HSE06 run on LuPtGe3 (I4mm) finished: DOS near E_F (about ±0.2 eV) = 0.239 states/eV per atom
TPSS run on CaYCuAg (F-43m), fixed CaYAuAg cell finished: DOS near E_F (about ±0.2 eV) = 0.764 states/eV per atom, mean carrier speed at the Fermi energy = 5.129 10⁵ m/s
rev-vdW-DF2 run on PdNiGe (P4/nmm) finished: DOS near E_F (about ±0.2 eV) = 0.170 states/eV per atom
PBEsol run on CaLaPd (I4mm) finished: DOS near E_F (about ±0.2 eV) = 1.193 states/eV per atom, mean carrier speed at the Fermi energy = 2.754 10⁵ m/s, Hill shear modulus = 16.11 GPa, Hill Young's modulus E_H = 41.86 GPa, C11 = 70.84 GPa, C12 = 24.02 GPa
vdW-DF3-opt1 run on ScMo5 (C2/m) finished: DOS near E_F (about ±0.2 eV) = 0.684 states/eV per atom
TASK run on KSmSe2 (R-3m) finished: DOS near E_F (about ±0.2 eV) = 1.155 states/eV per atom, mean carrier speed at the Fermi energy = 0.689 10⁵ m/s, electron spin polarization in an energy window around E_F = 99.99 %, maximum spin magnetic moment on a single atom = 5.148 μB
LDA run on Ta2Nb3V (R-3m) finished: DOS near E_F (about ±0.2 eV) = 0.985 states/eV per atom
rev-vdW-DF2 run on AgTi4SnC2 (P-6m2), fixed MgTi4SnC2 cell finished: DOS near E_F (about ±0.2 eV) = 0.641 states/eV per atom
LDA run on V5Ge (Cmmm), at 10 gigapascals finished: DOS near E_F (about ±0.2 eV) = 0.872 states/eV per atom
HLE17 run on Cu2Ga2S3Te (P3m1) finished: DOS near E_F (about ±0.2 eV) = 0.263 states/eV per atom
N12-SX run on Ni6BiSb (Cmmm) finished: DOS near E_F (about ±0.2 eV) = 0.443 states/eV per atom
HSE06 run on Ti2Au (I4/mmm) finished: DOS near E_F (about ±0.2 eV) = 0.276 states/eV per atom, mean carrier speed at the Fermi energy = 5.837 10⁵ m/s